With PBEsol at r2SCAN's lattice, we obtain for N on O's site next to Si on La's site in hexagonal La2O3 (P-3m1) (charge 0, at a 4-fold site of O, C1 but nearly Cs symmetry) a mean distance from Si to 3 O neighbours (for the defect's Si) of 1.697 Å and a bond length N-Si (at the defect) of 1.719 Å.
Calculations on Si substituting for Al neighboring C substituting for O in alpha-Al2O3 (charge state +1, C1 symmetry) with HSE06 at r2SCAN's lattice yield a mean distance from Si to 3 O neighbours (for the defect's Si) of 1.783 Å and a bond length C-Si (at the defect) of 1.828 Å.